DFT results

r2SCAN+D3(BJ) run on Mg2CdZnO4 (space group I-42m), +1.6% biaxial strain in the (001) plane finished: lowest optical phonon frequency at Γ (imaginary shown as negative) = 128.2 1/cm, mean high-frequency relative permittivity = 3.694, mean long-wavelength refractive index = 1.922
HSE06 hybrid DFT run on davemaoite (CaSiO3) (space group Pm-3m, no. 221) finished: lowest optical phonon frequency at Γ (imaginary shown as negative) = 230.2 1/cm
r2SCAN meta-GGA run on SrCd4 (space group I4/mmm, no. 139) finished: lowest optical phonon frequency at Γ (imaginary shown as negative) = 50.37 1/cm
DFT (PBEsol) run on Rb2CaCl2I2 (space group I4/mmm), at 4.5 GPa finished: lowest optical phonon frequency at Γ (imaginary shown as negative) = 37.19 1/cm, mean high-frequency relative permittivity = 3.423, mean long-wavelength refractive index = 1.850, Δn (n_e − n_o) = 0.058
vdW-DF2 run on Ar (space group Pm-3n, no. 223), 1.5 GPa (remark: doubtful: the pseudopotential, basis or grid may have caused an error) finished: lowest optical phonon frequency at Γ (imaginary shown as negative) = -62.05 1/cm
DFT (PBEsol) run on L12 PtNi3 (space group Pm-3m), +0.5% biaxial strain in the (001) plane finished: lowest optical phonon frequency at Γ (imaginary shown as negative) = 157.2 1/cm
r2SCAN meta-GGA run on Mg5SeTe4 (space group I-4m2, no. 119), -2% (001) biaxial strain finished: lowest optical phonon frequency at Γ (imaginary shown as negative) = 39.53 1/cm, mean high-frequency relative permittivity = 4.868, mean long-wavelength refractive index = 2.206, Δn (n_e − n_o) = 0.017
DFT (PBEsol) run on Au2AgIn (space group I4/mmm, no. 139) finished: lowest optical phonon frequency at Γ (imaginary shown as negative) = 65.46 1/cm, ab-plane electron-phonon resistivity at room temperature = 7.654 uOhm cm, phonon-limited resistivity along the c axis at room temperature = 7.962 uOhm cm, dimensionless electron–phonon coupling λ_el-ph = 0.441, electronic MFP λ_e (T = 300 K) = 11.84 nm
Stillinger-Weber (force field) run on Hg4SSeTe2 (space group R3m) finished: lowest optical phonon frequency at Γ (imaginary shown as negative) = 28.40 1/cm
DFT (PBEsol) run on Mo2Zn2C (space group P6_3/mmc, no. 194) finished: lowest optical phonon frequency at Γ (imaginary shown as negative) = -42.93 1/cm
SevenNet-0+D3(BJ) (machine-learned potential) run on α-N (space group Pa-3), at 4.5 GPa (remark: doubtful: the result may have an error that comes from the set-up or the analysis) finished: lowest optical phonon frequency at Γ (imaginary shown as negative) = 91.97 1/cm
r2SCAN+rVV10 run on WSnSSe3 (space group Pmn2_1, no. 31) finished: lowest optical phonon frequency at Γ (imaginary shown as negative) = 24.97 1/cm
vdW-DF2 run on HfS2 (space group R-3m, no. 166), 0.5 GPa finished: lowest optical phonon frequency at Γ (imaginary shown as negative) = 121.1 1/cm
SOGGA run on CdZrZn2 (space group P4/mmm), on the lattice of MgZrZn2 finished: lowest optical phonon frequency at Γ (imaginary shown as negative) = 101.3 1/cm
r2SCAN meta-GGA run on InBi2O4Br (space group P4/mmm) finished: lowest optical phonon frequency at Γ (imaginary shown as negative) = 34.38 1/cm
WC run on GaN, +3% biaxial strain parallel to (10-10), zero out-of-plane strain finished: lowest optical phonon frequency at Γ (imaginary shown as negative) = 137.3 1/cm
DFT (PBEsol) run on HfCoCuSi2 (space group I-4m2, no. 119) finished: lowest optical phonon frequency at Γ (imaginary shown as negative) = 126.7 1/cm
rVV10 run on HfZrSe2Te2 (space group P-6m2, no. 187) finished: lowest optical phonon frequency at Γ (imaginary shown as negative) = 16.94 1/cm
HSE06 hybrid DFT run on LaHg3Al (space group I4mm, no. 107) finished: lowest optical phonon frequency at Γ (imaginary shown as negative) = 37.94 1/cm
DFT (PBEsol) run on LaCuBi2 (space group P4/nmm) finished: lowest optical phonon frequency at Γ (imaginary shown as negative) = 30.39 1/cm
DFT (PBEsol) run on LaPdSn (space group P-6m2) finished: lowest optical phonon frequency at Γ (imaginary shown as negative) = 89.32 1/cm
r2SCAN meta-GGA run on La2Al2O2Se3S (space group Pmc21), on the lattice of La2Ga2O2Se3S finished: lowest optical phonon frequency at Γ (imaginary shown as negative) = 57.03 1/cm
r2SCAN meta-GGA run on HfPtS2 (space group R-3m, no. 166) finished: lowest optical phonon frequency at Γ (imaginary shown as negative) = 55.58 1/cm
HSE06+D3 run on Y2H2ClI3 (space group P3m1, no. 156) finished: lowest optical phonon frequency at Γ (imaginary shown as negative) = 11.53 1/cm